Computed values

| crystal | symmetry | system | theory | harmonic average of the effective mass of holes over crystal directions [m₀] | strain-induced change in total energy [meV/atom] | average in-plane stress (σxx + σyy)/2 (tensile > 0) [GPa] |
|---|---|---|---|---|---|---|
| tetragonal BaTiO3 | No. 99 | +3% biaxial strain in the (100) plane, other dimensions held | LAK | 1.317 | 17.74 | 6.962 |